Computed values

| compound | case | theory | remark | reaction energy (each species adsorbed separately) [eV] |
|---|---|---|---|---|
| the reaction Mo(N(CH3)2)* → Mo* + N(CH3)2* on Mo(110) precovered with 10.7 O per nm² | 1.12 nm² cell | RPBE//rev-vdW-DF2 | this method puts whole depositions too far uphill; the layer rearranges into a higher form than its reference, and a lower one may exist; the layer has a lower arrangement that the search missed | 0.34 |
| the reaction SiH2Cl2* → SiHCl2* + H* on W(110) | - | optB88-vdW//rev-vdW-DF2 | not checked against measurements | -0.24 |